Calculated properties

Within PET-MAD-S 1.6 (machine-learned potential), Ga2AlB2Sb5 (R3m) is found to have a shear modulus (Hill average) of 39.43 GPa, a Young's modulus (Hill average) of 97.95 GPa, an elastic constant C11 of 115.0 GPa, an elastic constant C12 of 33.25 GPa, an elastic constant C13 of 32.69 GPa and an elastic constant C33 of 145.8 GPa.